Calculated properties

α-Al2O3 in R-3c, Si on Al's site next to a vacancy of Al, charge 0, C3 symmetry, atom: the defect's Si, with 6 O as neighbours by HSE06 at r²SCAN's lattice => highest local vibrational mode (LVM) frequency with only this atom allowed to move 540 cm⁻¹
bare CoSi2(111), ending in a Si-Co-Si trilayer, O atom (in O3Ru; bonded to Ru, and to Si and Co of the surface) of reacted RuO4 (split into O3Ru (on Co and Si) and O (on Co and Si)), coverage 0.91 per nm² by r²SCAN ΔSCF on r²SCAN+rVV10 geometries (remark: its lab check passed, but had no case like this; other products may be lower) => O 1s core-level binding energy relative to EF (calibrated against one experimental peak) 530.38 eV
isolated W adatom on Ta(110) with 0.25 ML of W substituted into the surface layer by RPBE (remark: not checked against measurements; the added element's arrangement is assumed) => hopping diffusion barrier E_hop along the lowest-barrier direction 1.387 eV
amorphous Ga-Zn oxide (Ga:Zn = 2:1), O atom (bonded to 3 Ga at 1.87 to 2.09 Å), defect-free, quenched sample 6 by r²SCAN with semicore states (remark: such values missed their lab check; a learned potential made the glass) => C_Q(¹⁷O) 5.15 MHz
Si4O5N2 on Si(001), Si atom (bonded to 2 O at 1.64 to 1.69 Å and 2 N at 1.69 to 1.77 Å; bonded to the added N; 1.7 Å into the amorphous Si4O5N2 from the interface) at an O vacancy with added NH (charge 0; 0.2 Å into the amorphous Si4O5N2 from the interface) in a stack by PBEsol ΔSCF on HSE06 geometries (remark: atoms' shifts narrowly missed their lab check; one small model of the interface; the frozen core made Si's shifts 12% too large in test molecules) => ΔEB(Si 2p) relative to the same atom in the defect-free system -0.41 eV, Si 2p core-level shift in the initial-state approximation, with respect to the same atom in the absence of the defect -0.30 eV, final-state component of the Si 2p CLS vs. the same atom in the defect-free cell -0.11 eV
aluminum nitride, Hf–vacancy defect pair (Hf_Al–v_N), overall spin moment 1 μB when the defect charge is +3, 0 μB when it is +2 by HSE06 (remark: the pair isn't bound at some charges; such energies were too low in their lab check) => vertical emission energy for recombination of a conduction band electron with the defect in charge state +3 4.05 eV, vertical optical ionization energy, hole to the valence band, initial charge state +3 1.54 eV
tungsten in Pm-3n, vacancy-mediated migration of Mn, substitutional on the W site, paired with V_W by optB86b-vdW on r²SCAN geometries => magnetic moment of the manganese atom in the minimum-energy configuration 0.76 μB
SiHCl3* on Ni/Si-terminated NiSi(111) bearing 1.9 pre-adsorbed N,N′-dimethylacetamidinate (Me-amd) ligands per nm², 1.54 nm² cell, Me-amd: N,N'-dimethylacetamidinate by rev-vdW-DF2 => largest Cl-Si bond length inside the adsorbate 2.06 angstrom, intramolecular Si–H bond length of the adsorbed species 1.48 angstrom